* gaseous Mo(NH2), name: amidomolybdenum: CCSD(T)//ωB97X-D3(BJ) (remark: not checked against measurements) negative-ion vertical detachment energy 0.69 eV
* gaseous Ti(OEt), name: ethoxotitanium: B2GP-PLYP-D3(BJ)//ωB97X-D3(BJ) (remark: not checked against measurements) negative-ion vertical detachment energy 0.77 eV
* gaseous (CH2SiCl2)2, name: 1,1,3,3-tetrachloro-1,3-disilacyclobutane: r2SCAN-D4//ωB97X-D3(BJ) (remark: not checked against measurements) negative-ion vertical detachment energy 2.82 eV
* gaseous HfH2F, name: fluorodihydridohafnium: ωB97M-V//ωB97X-D3(BJ) (remark: not checked against measurements) negative-ion vertical detachment energy 0.75 eV
* gaseous Co(allyl)(CO)2, name: (allyl)dicarbonylcobalt: B2GP-PLYP-D3(BJ)//ωB97X-D3(BJ) (remark: not checked against measurements; spin-contaminated) negative-ion vertical detachment energy 1.55 eV
* gaseous GaMe3(PH3), name: trimethyl(phosphine)gallium: CCSD(T)//ωB97X-D3(BJ) (remark: not checked against measurements; the ion is at best metastable) negative-ion vertical detachment energy 0.86 eV
* gaseous ZrI2, name: zirconium diiodide: PBE0-D3(BJ)//ωB97X-D3(BJ) (remark: not checked against measurements; a ground state's spin is unsure; probably a little low, as the bonds to iodine come out too short) negative-ion vertical detachment energy 1.48 eV
* gaseous ZrCl(OEt), name: chloro(ethoxo)zirconium: ωB97M-V//ωB97X-D3(BJ) (remark: not checked against measurements) negative-ion vertical detachment energy 1.17 eV
* gaseous WF3Cl, name: chlorotrifluorotungsten: PBE0-D3(BJ)//ωB97X-D3(BJ) (remark: not checked against measurements) negative-ion vertical detachment energy 2.61 eV
* gaseous HfI3, name: hafnium triiodide: r2SCAN-D4//ωB97X-D3(BJ) (remark: not checked against measurements; a ground state's spin is unsure; probably a little low, as the bonds to iodine come out too short) negative-ion vertical detachment energy 1.54 eV
* gaseous SnMe3(OSiH3), name: trimethyl(siloxo)tin: r2SCAN-D4//ωB97X-D3(BJ) (remark: not checked against measurements; the ion is at best metastable) negative-ion vertical detachment energy 1.73 eV
* gaseous pyridazine: r2SCAN-D4//ωB97X-D3(BJ) (remark: not checked against measurements; more diffuse functions might bind the anion more; the ion is at best metastable) negative-ion vertical detachment energy 0.12 eV